When the (100) surface of CoPdNi2 (I-4m2) (8.9 Å film) is calculated with r2SCAN, the DOS within ~0.2 eV of EF is 1.050 states/eV per atom, the spin polarization near the Fermi level is -78.86 % and the highest spin moment of any atom is 2.156 μ_B.
We ran HSE06 on a neutral vacancy on the N sublattice (VN) in CHf₄N₄Ti (I4/m, tetragonal) (30-atom supercell, elemental reference states) (remark: doubtful: it includes the strain energy of another functional's geometry) and found that its defect formation enthalpy ΔHf is 3.26 eV.
When a neutral H interstitial in CsNa2P (Pmmn) (32-atom cell, from the pure elements) is calculated with LDA (remark: doubtful: it includes the strain energy of another functional's geometry), the defect formation enthalpy ΔHf is 0.04 eV.
When N₅Nb₂Zr₃(100) (C2/m, monoclinic) (9.2 Å thin film) is calculated with HSE06 (remark: doubtful: it includes the strain energy of another functional's geometry), the surface formation energy is 2.56 J/m².
When the (100) surface of RbSrCl3 (Pnma) (7.9 Å film) is calculated with PBEsol, the ionization energy is 6.83 eV.
When Fe₂LaSi(112̄0) (R3̄m, rhombohedral) (4.0 Å thin film) is calculated with r2SCAN, the nearest-neighbor distance averaged over all atoms is 2.519 Å, the slab thickness d between the centres of the outermost atoms is 2.122 Å and the minimum nearest-neighbour distance is 2.366 Å.
When LaYGa2Al2 (P-3m1) is calculated with r2SCAN+SOC (remark: doubtful: it includes the strain energy of another functional's geometry), the E_form is -0.68 eV atom⁻¹.
We ran LDA on the (110) surface of CrMn2Si (Fm-3m) (5.9 Å film) (remark: doubtful: it includes the strain energy of another functional's geometry) and found that its surface formation energy is 3.27 J/m².